First-principles data

Compound; Symmetry; Case; Theory; Remark; Result; expt.
TiWTe8(110); P422; 9.1 Å slab; WC; doubtful: it includes the strain energy of another functional's geometry; surface energy 0.3 J/m²; -
AlB2-type TiB2; P6/mmm; neutral O interstitial, 24-atom cell, Ti-rich; PBEsol; -; formation energy 2.5 eV; -
SnBiSbTe4; R3m; two-dimensional (2D) nanosheet, number of layers: 2; rev-vdW-DF2; -; "mean distance to the nearest neighbour 3.096 Å; height between the outermost atoms 25.17 Å; mean spacing of the layers 13.97 Å"; -
TaAlB4; Pmmm; Ga_Al, substitution level 1/4; PBE; -; "lattice constant a 3.037 Å; lattice constant b 3.374 Å; lattice constant c 5.277 Å; mean distance from the doped site to its 12 nearest neighbours 2.480 Å; change in volume per atom 1.610 %"; -
ordered ZnSe0.2Te0.8(11-20); R3m; 4.2 Å slab; PET-MAD-S 1.6 (machine-learned potential); -; surface energy 0.3 J/m²; -
ordered Al0.5In0.5; P4/mmm; -; PBEsol; -; density of states within about 0.4 eV of the Fermi level 0.438 states/eV per atom; -
C16 Al2Cu(100); -; 12.1 Å slab; PBEsol; doubtful: it includes the strain energy of another functional's geometry; surface energy 1.5 J/m²; -
In2Ga2PAs3; R3m; neutral V_In (next to 3 As and 1 P), supercell size: 32 atoms; PBE; -; "mean outward shift of the defect site's first shell of neighbours -0.269 Å; largest shift of a host atom 0.374 Å"; -
TaNb2WC2; P3m1; neutral Ta vacancy, 24-atom cell, from the pure elements; LDA; doubtful: it includes the strain energy of another functional's geometry; formation energy 5.3 eV; -
Fe2AsI; P4mm; two-dimensional (2D) nanosheet, number of layers: 4; rev-vdW-DF2; -; "density of states within about 0.2 eV of the Fermi level 0.638 states/eV per atom; spin polarisation near the Fermi level -1.54 %; largest spin moment on one atom 2.362 μB"; -
cubic diamond (C); -; (110) surface plane, 3.8 Å film with H-terminated surfaces; HSE06@PBE; -; computed smallest direct gap 3.590 eV; bulk C (diamond, Fd-3m): smallest direct gap = 7.02 eV (single crystal, 295 K, reflectance)
CrSnO4; Cmmm; -; PBEsol; -; lowest optical phonon at the zone centre (negative if imaginary) 120.6 cm⁻¹; -